formula, space group, theory, remark, energy of mixing from HgGa2Se2 and HgAl2Se2 in the C2/m structure [meV/atom]
HgAlGaSe2, C2/m, PBE0+SOC, doubtful: it relaxed to a cell whose proportions differ from the given one's by over 8%, -13.02